DFT results

LaRh2P2 (P4/nmm), element: Rh; r2SCAN, with a core hole; mean Rh 3d5/2 core-level binding energy from core-hole calculations 307.35 eV; site-to-site spread in Rh 3d5/2 binding energy (max − min) 0.54 eV